DFT results

Compound, Symmetry, Theory, Average distance from Lu to its 6 nearest neighbors [angstrom]
Lu₂S₂O₆ClF, Pm, r²SCAN, 2.272